Computed values

[DFT-HSE06] alpha-quartz SiO2 in P3221, As on Si's site next to Hf on Si's site, charge 0, spin 1/2, about C1 symmetry, nucleus: O with 1 Si at 1.62 Å and 1 As at 1.79 Å, 1.79 Å from the atom with the most spin (remark: this charge is never the stable one): smallest-magnitude principal value of the ¹⁷O hyperfine tensor = -103 MHz, intermediate-magnitude principal value of the ¹⁷O hyperfine tensor = -104 MHz, ¹⁷O principal hyperfine coupling constant (largest in magnitude) = -198 MHz, core-polarization contribution to the ¹⁷O isotropic hyperfine coupling constant = 24.2 MHz
[DFT-r2SCAN] amorphous In-Ga-Zn oxide (In:Ga:Zn = 4:1:1), O atom (bonded to 1 In, 1 Ga and 1 Zn; to 2 In, 1 Ga and 1 Zn without the defect; 3.11 Å from the defect) at an O vacancy holding one H (charge +1; as H on metal; the missing O was bonded to 4 In; nearest metals In at 2.1 Å, In at 2.3 Å, In at 2.5 Å, In at 2.6 Å and Ga at 3.3 Å) (remark: not checked against measurements; a learned potential made the glass; without the cell's charged background, about 0.2 eV higher per unit of positive charge; with the core hole its sign may differ): O 1s BE shift (initial state only) vs. mean O BE of the defect-free film = -0.11 eV, initial-state O 1s core-level binding energy shift relative to the same atom in the defect-free structure = -0.10 eV
[PBEsol on HSE06 geometries] beta-Ga₂O₃ in C2/m, pair made of a Si atom occupying a Ga lattice site and a Ca atom occupying a Ga lattice site, charge +1, spin 1/2, on the Ga site with 4 O at a mean 1.84 Å and the Ga site with 6 O at a mean 2.00 Å, about C1 symmetry, nucleus: Ga with 6 O at 1.93 to 2.06 Å, 2.06 Å from the atom with the most spin (remark: the isotropic part lacks core polarization): ⁶⁹Ga isotropic hyperfine coupling = -38.4 MHz, dipolar hyperfine coupling T(⁶⁹Ga) (A∥ = A_iso + 2T) = -0.32 MHz
[binary-encounter-Bethe (BEB) theory on G0W0 levels//ωB97X-D3(BJ)] gaseous YCl3(SMe2), name: trichloro(dimethyl sulfide)yttrium (remark: not checked against measurements): electron-impact ionisation rate coefficient for Maxwellian electrons at kT = 2 eV = 5.5e-16 m³/s, electron-impact ionisation rate coefficient for Maxwellian electrons at kT = 3 eV = 5.1e-15 m³/s, electron-impact ionisation rate coefficient for Maxwellian electrons at kT = 5 eV = 3.5e-14 m³/s, electron-impact ionisation rate coefficient for Maxwellian electrons at kT = 10 eV = 1.8e-13 m³/s
[TASK] interstitial oxygen near the interface between amorphous HfO₂ and monolayer MoS₂, 0.1 Å into the monolayer MoS2 from interface 1, bonded to 1 S at charge 0, bonded to 1 H + 1 Hf at charge -2 (remark: one site in one model; shallow levels aren't counted; the defect moves or rebonds away from this site): stable charge q (E_F at the ML MoS₂ VBM) = 0.00 e, thermodynamically stable charge state q at E_F = E_c of monolayer MoS₂ = -2 e
[HSE06 on r2SCAN geometries] amorphous oxide with a metal composition of In:Ga:Zn = 2:1:3, O atom (bonded to 1 In, 1 Ga and 2 Zn; 3.38 Å from the defect) at interstitial H (charge -1; as a hydroxyl; nearest metals Zn at 2.3 Å, In at 2.5 Å, Zn at 2.6 Å, In at 2.8 Å and In at 2.8 Å) (remark: such values missed their lab check; a learned potential made the glass; it may ionize in a larger cell; metals trap two of the electrons, and in HSE06 such forms are almost never as stable as charge +1): C_Q (e²qQ/h) of ¹⁷O = 1.28 MHz
[transition-state theory on r2SCAN+rVV10] a-Si:H supercell of composition H₁₂Si₁₀₈ (hydrogen atomic fraction 10%), reaction Si-Si + H2S → Si-SH + H-Si of one molecule with one Si-Si bond, at one 2.45 Å bond picked for a low product, with the attacked Si bonded to 1 H and 3 Si, and the leaving Si to 4 Si at angles of 109°, 119° and 122° to the bond (remark: not checked against measurements; a learned potential made the glass; other bonds change too; some cells of the glass have a lower form; may be several orders of magnitude too high; no tunnelling or back reaction): lg r at 25 °C (reaction frequency r per bond in s⁻¹, gas uptake equilibrated at 1 bar) = -14.8
[DD-PBE0 on HSE06 geometries] AlN, Au atom occupying an Al lattice site, charge 0, spin 1, about C1 symmetry, nucleus: Al with 4 N at 1.87 to 1.90 Å, 3.14 Å from the atom with the most spin (remark: the isotropic part lacks core polarization): isotropic ²⁷Al HFCC = -6.15 MHz, ²⁷Al anisotropic hyperfine constant b (A∥ = a + 2b) = 0.31 MHz
[r2SCAN ΔSCF] amorphous oxide with a metal composition of In:Ga:Zn = 5:1:6, Zn atom (neighbours O at 1.88, 1.90 and 2.13 Å; H at 1.63 Å; nearest metal Zn at 2.78 Å; 1.63 Å from the defect) at an O vacancy holding one H (charge -1; as H on metal; the missing O was bonded to 1 In and 2 Zn; nearest metals Zn at 1.9 Å, Zn at 2.0 Å, In at 2.4 Å, In at 2.7 Å and Zn at 2.8 Å) (remark: not checked against measurements; a learned potential made the glass; metals trap two of the electrons, and in HSE06 such forms are almost never as stable as charge +1; without the cell's charged background, about 0.2 eV higher per unit of positive charge): Zn 2p core-level shift (CLS) from the mean Zn binding energy in the pristine film = 0.36 eV
[DFT-HSE06] diamond cubic Si in Fd-3m, Se on Si's site next to interstitial F, charge 0, spin 1/2, about Cs symmetry, nucleus: Si with 1 F at 1.62 Å and 3 Si at 2.32 to 2.33 Å, 4.44 Å from the atom with the most spin (remark: probably depends on the cell's size; sensitive to the k-mesh; the isotropic part lacks core polarization): smallest-magnitude principal value of the ²⁹Si hyperfine tensor = -14.9 MHz, ²⁹Si principal hyperfine coupling constant (intermediate in magnitude) = -14.9 MHz, ²⁹Si principal hyperfine coupling constant of largest magnitude = -18.8 MHz
[r2SCAN-D4/SMD//B3LYP-D4] the aqueous cleavage of the Si-O bond of Si(CF3)(OH)2-OSiH3 (a cluster model of a low-k film or a silane's monolayer) by H3PO4, 3 further explicit waters, etchant at 1 mol/L, associative path (remark: this method missed its lab check; in ωB97M-V/SMD it lies below a neighboring minimum, so is no barrier from that side): ΔG of TS2 vs. separated reactants (H transfer, 25 °C) = 28.1 kJ/mol
[r2SCAN+rVV10] hydroxylated α-Al2O3(0001), with 15.3 bridging OH per nm², C atom (in C6H14O3V; bonded to H, O and 2 C; one of 2 alike) of the adsorbed product of the step O-H* + VO(OiPr)3 → O-VO(OiPr)2* + iPrOH, coverage 0.73 per nm² (remark: the product may have lower forms): bond distance R(C–H) = 1.10 Å, bond distance R(C–O) = 1.43 Å, C–C bond length = 1.52 Å, z − z(top heavy atom of the adsorbate-free surface) = 3.5 Å
[optB86b-vdW on r2SCAN geometries] Ti2AlN in P63/mmc, In on N's site (remark: not checked against measurements): solution energy of In relative to bulk In and N₂ = 10.50 eV
[rev-vdW-DF2] an antiparallel bilayer of MgBr2 on SnSe2 midway between AbC AcB and AbC BaC stacking, sites lettered from the bottom, anions in capitals, strained to a common lattice (remark: not checked against measurements): electrostatic potential difference (vacuum above minus vacuum below) = 128.9 mV
[r2SCAN+rVV10] hydroxylated wurtzite ZnO(0001) surface with a bridging OH density of 5.6 nm⁻², reaction O-H* + Ta(NMe2)5 → O-Ta(NMe2)4* + HNMe2 (first ligand exchange), A = 1.08 nm² per surface cell (remark: the polar slab has an unscreened field): Bader charge of the reacting H atom at the transition state = 0.55 e, Bader charge of the reacting Ta atom at the transition state = 2.77 e, Bader charge of the reacting N atom at the transition state = -1.18 e
[DFT-r2SCAN] IrAl₃ in P6₃/mmc, Na₃As-type, uniaxial tension along [0001], other stress components relaxed: transverse strain along [21̄1̄0] at 15% tensile strain = -1.3 %, transverse strain along [21̄1̄0] at 17.5% tensile strain = -1.4 %